Calculated properties

crystal  symmetry  functional  remark  result
hafnium silicide HfSi  #62  RPBE + defect scattering theory  not checked against measurements; this defect holds the excess only below a site fraction of about 1e-08 at 400 °C; only the initial slope, as a whole at.% may add far less; spin-orbit coupling would change it  residual resistivity per at.% of excess Si (dilute limit, with Hf vacancy as the compensating defect) 175 μΩ cm
titanium silicide TiSi  #62  r2SCAN + defect scattering theory  not checked against measurements; this defect holds the excess only above a site fraction of about 2e-07 at 400 °C; only the initial slope, as a whole at.% may add far less  residual resistivity per at.% of excess Si (dilute limit, with Si on Ti's site as the compensating defect) 76.6 μΩ cm